Computed values

At the vdW-DF3-opt1 level, Ca$_{3}$Ag$_{2}$F$_{8}$ (space group No. 10) shows a conduction-band effective mass of 0.89 m_0.
According to DFT-LDA, Zn at the Ga position (Zn$_{Ga}$) in NaCl-type GaTe (1/27 substitution) (remark: doubtful: it includes the strain energy of another functional's geometry) has a substitution energy E$_{sub}$ of -0.15 eV.
At the r2SCAN meta-GGA level, IrCoRhAl$_{4}$ (space group No. 38) shows a DOS near E$_{F}$ (about ±0.4 eV) of 0.385 states/eV per atom.
At the PET-OMat-S (machine-learned potential) level, Hf at the Mo position (Hf$_{Mo}$) in 2H-MoTe$_{2}$ (space group No. 194) (1/8 substitution) (remark: doubtful: it includes the strain energy of another functional's geometry) shows a substitution energy E$_{sub}$ of -0.67 eV.